Computed values

[B3PW91] Cu6SnMoS8 (F-43m), +1.8% shear strain between [110] and [001]: calculated band gap E_g = 2.13 eV
[r2SCAN+D3(BJ)] A7 P (R-3m), -2% biaxial strain in the (0001) plane: N(E) within ~0.2 eV of E_F = 0.175 states/eV per atom, mean Fermi velocity ⟨v_F⟩ = 7.081 10⁵ m/s, energy relative to the unstrained structure = 9.636 meV per atom, average in-plane stress (σ_xx + σ_yy)/2 (tensile > 0) = -4.998 GPa
[GFN1-xTB (tight binding)] TiSnPt2S8 (C2/m), +0.8% uniaxial strain along [001]: volume per atom = 19.1 Å³/atom
[SevenNet-l3i5 (machine-learned potential)] ScNi4Co (F-43m): B_0 = 176 GPa
[DFT (r2SCAN)] RbBeP (P63/mmc): hole effective mass (harmonic mean over directions) = 0.414 m_e
[DFT-PBEsol] monoclinic CoAg3Cu2 (C2/m, no. 12), spins parallel: calculated band gap E_g = 0.00 eV
[r2SCAN+D3(BJ)] monoclinic Ga2SeS (P2_1/m, no. 11): electron band mass = 0.19 m_e
[DFT-PBEsol] Zr6O2N (P-31m), on the lattice of Zr6C2N: N(E) within ~0.2 eV of E_F = 0.599 states/eV per atom, G_H = 81.21 GPa, E_Hill = 204.2 GPa, stiffness matrix element C11 = 286.4 GPa, stiffness matrix element C12 = 71.87 GPa, stiffness matrix element C13 = 71.56 GPa
[rev-vdW-DF2] AgH4WNO4 (I-4): median photon energy hν for optical transitions = 8.046 eV
[hybrid DFT (HSE06)] orthorhombic NaCuIn2Se4 (Fmm2, no. 42): median photon energy hν for optical transitions = 5.251 eV
[DFT (r2SCAN)] monoclinic ScLaSe3 (P2_1/m, no. 11) (remark: doubtful): static k value = 21.3
[hybrid DFT (HSE06)] trigonal La3YLu2O9 (P3m1, no. 156): calculated band gap E_g = 5.38 eV